| crystal | case | method | remark | 2D membrane stress in the armchair (AC) direction (+ tensile, − compressive) [N/m] | 2D stress σ along the zigzag direction (σ > 0 for tension) [N/m] |
|---|---|---|---|---|---|
| single GeS sheet adopting the SnS crystal structure | +2% uniaxial armchair strain, no in-plane Poisson relaxation, optimization started from the polar phase | r²SCAN | not checked against measurements | 0.31 | 0.30 |